{"formula": "amorphous oxide of Ga and Zn in the atomic ratio 1:5", "case": "Zn atom (with a share of the trapped electrons; neighbours O at 1.96, 2.06 and 2.20 Å; nearest metal Zn at 2.42 Å; 2.44 Å from the defect) at interstitial H (charge -1; as a hydroxyl; nearest metals Zn at 2.3 Å, Zn at 2.3 Å, Zn at 2.4 Å, Zn at 2.6 Å and Zn at 2.9 Å)", "xc": "r2SCAN", "remark": "a learned potential made the glass; it may ionize in a larger cell; metals trap two of the electrons, and in HSE06 such forms are almost never as stable as charge +1; includes a lasting rearrangement of the glass", "n_s(defect) − n_s(no defect) within the same atom's sphere": 0.12}
{"formula": "amorphous oxide of Ga and Zn in the atomic ratio 2:1", "case": "Ga atom (with a share of the trapped electrons; neighbours O at 1.85, 1.85 and 2.19 Å; nearest metal Zn at 2.39 Å; 2.82 Å from the defect) at interstitial H (charge -1; as a hydroxyl; nearest metals Ga at 2.5 Å, Zn at 2.5 Å, Ga at 2.5 Å, Ga at 2.7 Å and Ga at 2.8 Å)", "xc": "r2SCAN", "remark": "a learned potential made the glass; metals trap two of the electrons", "n_s(defect) − n_s(no defect) within the same atom's sphere": 0.16}
{"formula": "non-crystalline Ga2O3", "case": "Ga atom (with a share of the trapped electrons; neighbours O at 1.87, 1.91, 1.96 and 1.99 Å; nearest metal Ga at 2.64 Å; 1.67 Å from the defect) at an O vacancy (charge 0; the missing O was bonded to 3 Ga; nearest metals Ga at 1.7 Å, Ga at 1.7 Å, Ga at 2.1 Å, Ga at 3.1 Å and Ga at 3.2 Å)", "xc": "r2SCAN", "remark": "a learned potential made the glass", "n_s(defect) − n_s(no defect) within the same atom's sphere": 0.05}
{"formula": "amorphous In-Ga-Zn oxide (In:Ga:Zn = 1:4:1)", "case": "Ga atom (with a share of the trapped electrons; neighbours O at 1.86, 1.91 and 2.05 Å; nearest metal Zn at 2.39 Å; 3.89 Å from the defect) at an O vacancy holding one H (charge -1; as H on metal; the missing O was bonded to 1 In, 1 Ga and 2 Zn; nearest metals Zn at 1.9 Å, Zn at 2.0 Å, Ga at 2.2 Å, In at 2.2 Å and Ga at 3.4 Å)", "xc": "r2SCAN", "remark": "a learned potential made the glass; metals trap two of the electrons, and in HSE06 such forms are almost never as stable as charge +1; includes a lasting rearrangement of the glass", "n_s(defect) − n_s(no defect) within the same atom's sphere": 0.15}
{"formula": "amorphous oxide with a metal composition of In:Ga:Zn = 5:1:6", "case": "In atom (with a share of the trapped electrons; neighbours O at 2.11, 2.16, 2.22, 2.34 and 2.42 Å; nearest metal In at 2.90 Å; 2.87 Å from the defect) at interstitial H (charge -1; as a hydroxyl; nearest metals Zn at 2.3 Å, Zn at 2.4 Å, Zn at 2.5 Å, In at 2.9 Å and Zn at 2.9 Å)", "xc": "r2SCAN", "remark": "a learned potential made the glass; it may ionize in a larger cell; metals trap two of the electrons, and in HSE06 such forms are almost never as stable as charge +1; includes a lasting rearrangement of the glass", "n_s(defect) − n_s(no defect) within the same atom's sphere": 0.04}
{"formula": "amorphous In-Ga-Zn oxide (In:Ga:Zn = 2:1:1)", "case": "Ga atom (with a share of the trapped electrons; neighbours O at 1.87, 1.95 and 1.96 Å; nearest metal In at 2.66 Å; 1.62 Å from the defect) at an O vacancy with one H 2.3 Å away (charge -1; as H on metal; the missing O was bonded to 1 In, 1 Ga and 1 Zn; the metals nearest to the vacant site are Ga at 1.6 Å, In at 1.8 Å, Zn at 2.6 Å, Zn at 2.9 Å and Ga at 3.4 Å)", "xc": "r2SCAN", "remark": "a learned potential made the glass; metals trap two of the electrons, and in HSE06 such forms are almost never as stable as charge +1", "n_s(defect) − n_s(no defect) within the same atom's sphere": 0.11}
{"formula": "amorphous In-Ga-Zn oxide (In:Ga:Zn = 4:1:1)", "case": "In atom (with a share of the trapped electrons; neighbours O at 2.09, 2.18, 2.19 and 2.43 Å; nearest metal Zn at 2.64 Å; 1.78 Å from the defect) at an O vacancy with one H 3.6 Å away (charge -1; as H on metal; the missing O was bonded to 2 In, 1 Ga and 1 Zn; the metals nearest to the vacant site are Zn at 1.8 Å, In at 1.8 Å, Zn at 2.5 Å, In at 2.7 Å and In at 3.5 Å)", "xc": "r2SCAN", "remark": "a learned potential made the glass; it may ionize in a larger cell; metals trap two of the electrons, and in HSE06 such forms are almost never as stable as charge +1", "n_s(defect) − n_s(no defect) within the same atom's sphere": 0.10}
{"formula": "amorphous oxide of In and Ga in the atomic ratio 3:1", "case": "In atom (with a share of the trapped electrons; neighbours O at 2.18, 2.24, 2.29 and 2.33 Å; nearest metal In at 3.00 Å; 2.67 Å from the defect) at an O vacancy holding one H (charge -1; as H on metal; the missing O was bonded to 3 In and 1 Ga; nearest metals In at 2.1 Å, In at 2.2 Å, Ga at 2.5 Å, In at 2.7 Å and In at 3.6 Å)", "xc": "r2SCAN", "remark": "a learned potential made the glass; it may ionize in a larger cell; metals trap two of the electrons, and in HSE06 such forms are almost never as stable as charge +1", "n_s(defect) − n_s(no defect) within the same atom's sphere": 0.24}
{"formula": "amorphous oxide with a metal composition of In:Ga:Zn = 1:3:2", "case": "Ga atom (with a share of the trapped electrons; neighbours O at 1.84, 1.89 and 1.91 Å; nearest metal In at 2.70 Å; 1.37 Å from the defect) at an O vacancy with one H 3.8 Å away (charge -1; as H on metal; the missing O was bonded to 3 Ga; the metals nearest to the vacant site are Ga at 1.4 Å, In at 2.1 Å, Zn at 2.4 Å, Ga at 3.3 Å and Ga at 3.4 Å)", "xc": "r2SCAN", "remark": "a learned potential made the glass; metals trap two of the electrons, and in HSE06 such forms are almost never as stable as charge +1", "n_s(defect) − n_s(no defect) within the same atom's sphere": 0.08}
{"formula": "amorphous oxide with a metal composition of In:Ga:Zn = 3:2:1", "case": "In atom (with a share of the trapped electrons; neighbours O at 2.12, 2.20, 2.21 and 2.34 Å; nearest metal Ga at 2.69 Å; 4.77 Å from the defect) at interstitial H (charge -1; as a hydroxyl; nearest metals Ga at 2.3 Å, In at 2.5 Å, Ga at 2.5 Å, In at 2.6 Å and In at 2.9 Å)", "xc": "r2SCAN", "remark": "a learned potential made the glass; metals trap two of the electrons, and in HSE06 such forms are almost never as stable as charge +1; includes a lasting rearrangement of the glass", "n_s(defect) − n_s(no defect) within the same atom's sphere": 0.10}
{"formula": "amorphous oxide of In and Zn in the atomic ratio 1:3", "case": "Zn atom (with a share of the trapped electrons; neighbours O at 1.93, 2.00 and 2.20 Å; nearest metal In at 2.53 Å; 2.84 Å from the defect) at an O vacancy holding one H (charge -1; as H on metal; the missing O was bonded to 2 In and 2 Zn; nearest metals Zn at 2.1 Å, In at 2.2 Å, In at 2.3 Å, Zn at 2.8 Å and Zn at 3.0 Å)", "xc": "r2SCAN", "remark": "a learned potential made the glass; it may ionize in a larger cell; metals trap two of the electrons, and in HSE06 such forms are almost never as stable as charge +1", "n_s(defect) − n_s(no defect) within the same atom's sphere": 0.05}